First-principles data

monoclinic La3As4 (P2/c, #13)
functional: r2SCAN+rVV10
energy of formation: -1.55 eV/atom

Rh4O3 (P42/nmc)
functional: DFT-r2SCAN
energy of formation: -0.43 eV/atom

orthorhombic BaHfWO6 (Pna2_1, #33)
functional: DFT-r2SCAN
energy of formation: -3.12 eV/atom

monoclinic Y2NiSiO6 (C2/m, #12)
functional: r2SCAN+U
energy of formation: -3.13 eV/atom

Sr2TeO5 (C2/c)
functional: DFT-r2SCAN
energy of formation: -2.28 eV/atom

monoclinic CuMgAlTe3 (Cc, #9)
functional: r2SCAN+rVV10
energy of formation: -0.58 eV/atom

MgAgSb (F-43m)
functional: r2SCAN+rVV10
energy of formation: -0.25 eV/atom

monoclinic CuO (C2/c, #15)
functional: r2SCAN+U+rVV10
energy of formation: -0.75 eV/atom
lab value: CuO (monoclinic, C2/c): formation enthalpy = -157.3 kJ/mol

triclinic (AsF3)(BF3) (P-1, #2)
functional: r2SCAN+rVV10
energy of formation: -2.64 eV/atom

Lu2RuO5 (P21/c)
functional: DFT-HSE06
energy of formation: -2.68 eV/atom

trigonal HgGe2Bi2 (P-3m1, #164)
functional: r2SCAN+rVV10
energy of formation: 0.07 eV/atom

triclinic YNb2O3 (P-1, #2)
functional: DFT-r2SCAN
energy of formation: -2.71 eV/atom

orthorhombic Mg3ScAlN4 (Pna2_1, #33)
functional: DFT-r2SCAN
energy of formation: -1.29 eV/atom

orthorhombic Au2TiSi (Pnma, #62)
functional: DFT-r2SCAN
energy of formation: -0.25 eV/atom

Ba2La4Al3Ti2WO18 (P1)
functional: DFT-HSE06
energy of formation: -3.17 eV/atom

orthorhombic BiGa3O6 (Pna2_1, #33)
functional: r2SCAN+rVV10
energy of formation: -1.85 eV/atom

orthorhombic CoVWN4 (Imm2, #44)
functional: DFT-r2SCAN
energy of formation: -0.46 eV/atom

orthorhombic SrCuMn2O5 (Cmcm, #63)
functional: r2SCAN+U
energy of formation: -1.93 eV/atom

orthorhombic Y2Sc2ZrP3 (Pnma, #62)
functional: r2SCAN+rVV10
energy of formation: -1.32 eV/atom

GeSbAsSe5 (Pnn2)
functional: r2SCAN+rVV10
energy of formation: -0.23 eV/atom

SrTcAs2 (Imm2)
functional: DFT-r2SCAN
energy of formation: -0.72 eV/atom

tetragonal Zn2SnSe4 (I-42m, #121)
functional: DFT-HSE06
energy of formation: -0.65 eV/atom

rhombohedral NaAlGe2Se2 (R3m, #160)
functional: r2SCAN+rVV10
energy of formation: -0.52 eV/atom

rhombohedral Be3Al2C3 (R-3m, #166)
functional: DFT-r2SCAN
energy of formation: -0.21 eV/atom